First-principles data

pristine Ni(111), ordered monolayer of the sulfonic acid C4H10O3S (R-SO3H → RSO3* + ½ H2, R = butyl), 4.81 × 10¹⁴ molecules/cm², 1 per cell by BEEF-vdW on rev-vdW-DF2 geometries (remark: not checked against measurements; uncertain by about 0.2 μB) -> change in the ferromagnetic slab's spin moment on coating 0.2 μB per molecule